Simulation summary

Ru in P63/mmc, solute Au on the (0001) surface, unreconstructed, with the B step (close-packed, with a triangular microfacet), on the vicinal (01-19) surface with terraces 10.5 Å wide on average, between A and B steps in turn, one Au per 8.1 Å of step, with Au in place of a top-layer Ru atom in the terrace's middle; GGA-PBEsol; height relative to the unrelaxed terrace 0.23 angstrom; shortest Au-Ru interatomic distance 2.76 angstrom
Cu in Fm-3m, solute Ru on the (111) surface, unreconstructed, with the A step (close-packed, with a square microfacet), on the vicinal (557) surface with terraces 12.4 Å wide, one Ru per 7.6 Å of step, with Ru in place of a top-layer Cu atom in the terrace's middle; GGA-PBEsol; height relative to the unrelaxed terrace -0.04 angstrom; shortest Ru-Cu interatomic distance 2.51 angstrom